Simulation summary

Within PBEsol, Si: silicon with 1 Ga, 1 N and 2 H added, and 1 Si removed, structure 5442eb is found to have an energy from the start of -0.06 eV.